DFT results

With HSE06 hybrid DFT, we obtain for Ba8Zn3HgO12 [P1] a Ba2ZnO3–Ba2HgO3 mixing energy (C2/c endmembers as reference) of 5.866 meV/atom.